{"compound": "amorphous InGaZnO4 of low density (5.24 g/cm³)", "system": "O atom (bonded to 1 In, 1 Ga and 1 Zn at 1.81 to 2.06 Å), defect-free, quenched sample 6", "method": "DFT (r2SCAN)", "remark": "such values missed their lab check; a learned potential made the glass", "quadrupole coupling C_Q of ¹⁷O [MHz]": 4.45, "field-gradient asymmetry η": 0.59}